We ran rev-vdW-DF2//r2SCAN+rVV10 on the reaction HF(g) → F(surface) + 1/2 H2(g) on GaN(101̄0) slab, initially bare, with F surface coverage of 8.1 atoms per square nanometre (in-plane supercell area: 0.99 nm2) (remark: not checked against measurements; a rebuilt layer, which a real surface needn't reach) and found that its average reaction energy from zero to this coverage is -0.65 eV.
We ran RPBE//r2SCAN+rVV10 on the reaction O(g) → O(surface) on initially clean, unterminated 4H-SiC(112̄0) after adsorbing 14.9 nm⁻² of O (in-plane supercell area: 1.07 nm2) (remark: r2SCAN+rVV10 missed its lab check on metals; a lower structure may exist; a rebuilt layer, which a real surface needn't reach) and found that its average reaction energy from zero to this coverage is -6.28 eV.
We ran rev-vdW-DF2//r2SCAN+rVV10 on the reaction O(surface) + F2(g) → 2 F(surface) + 1/2 O2(g) on SrO-terminated tetragonal SrTiO₃(001), initially bare, with 7.4 O per nm² each replaced by 2 F (in-plane supercell area: 1.21 nm2) (remark: not checked against measurements; a rebuilt layer, which a real surface needn't reach) and found that its average reaction energy from zero to this coverage is -5.30 eV.
We ran rev-vdW-DF2//r2SCAN+rVV10 on the reaction O(g) → O(surface) on 7.2 O per nm² adsorbed on fully Cl-capped Ge(111) (one Cl on every topmost Ge) (in-plane supercell area: 1.25 nm2) (remark: r2SCAN+rVV10 missed its lab check on metals; a rebuilt layer, which a real surface needn't reach) and found that its average reaction energy from zero to this coverage is -5.21 eV.